Compound; Symmetry; Method; Result
P3 Zn1; Pmmn; r2SCAN; bulk modulus 79 GPa
Cd3 Li13; Amm2; r2SCAN; "absorption of a small sphere in water (400 to 700 nm) 40 μm²/μm³; absorption of a small sphere in water (700 to 1350 nm) 1.9 μm²/μm³"
Ba1 Pt1 Y1; P4/nmm; r2SCAN; energy of formation -0.83 eV per atom
Br3 H4 N1 Tl1; P1; r2SCAN+rVV10; "mean Bader charge (Tl) 0.90 e; mean Bader charge (N) -1.15 e; mean Bader charge (H) 0.48 e; mean Bader charge (Br) -0.56 e"
YAg5; C2/m; r2SCAN; "field gradient Vzz (Y) -3.51 ×10²¹ V/m²; field gradient's asymmetry (Y) 0.59"
Cl5 K1 Tc1; P-1; r2SCAN+rVV10; "nearest neighbours (Tc–Cl) 2.33 Å; nearest neighbours (K–Cl) 3.23 Å"
Ce1 Pt2 Y1; Amm2; r2SCAN; energy of formation -1.27 eV per atom
GaCmO3; Pnma; r2SCAN; distance to the next valence band of its spin 0.00 eV
Ga2 Ti4 Zr1; Cmmm; r2SCAN; "states at the Fermi level per eV per atom of its element (Zr 4d) 0.72; states at the Fermi level per eV per atom of its element (Ti 3d) 0.75; states at the Fermi level per eV per atom of its element (Ga 4s) 0.008; states at the Fermi level per eV per atom of its element (Ga 4p) 0.16"
Br5 Cs2 F1 Re1; I4mm; r2SCAN+rVV10; "mean Bader charge (Cs) 0.86 e; mean Bader charge (Re) 1.68 e; mean Bader charge (Br) -0.54 e; mean Bader charge (F) -0.69 e"
Fe2 Mn3 O24 P6 Ti1; P1; r2SCAN+U; "other spins edge below the valence band top 0.41 eV; other spins edge above the conduction band bottom 0.78 eV"
Au1 Nb1 V1; P-1; r2SCAN; resistivity times mean free path along worst axis 22.7 ×10⁻¹⁶ Ω m²
Bi1 In2 Y5; I4/mcm; r2SCAN; "sizes of spin moments (with spin-orbit coupling, Y) 0.20 μB; net spin moment (with spin-orbit coupling) 2.08 μB per formula unit"
ordered Ta0.25Nb0.75Se2; Pm; r2SCAN+rVV10; "energy above hull 0.0 meV/atom; cohesive energy 5.18 eV/atom; density 6.74 g/cm³; formation energy with spin-orbit coupling -0.993 eV/atom"
Ba1 Bi6 O20 P4; P-1; r2SCAN; "elastic constant (C45) 5.8 GPa; elastic constant (C46) 2.6 GPa; elastic constant (C56) 5.9 GPa"
La2 Ni12 P7; P-6; r2SCAN; band centre from the Fermi level (filled shells, P 3p) -5.08 eV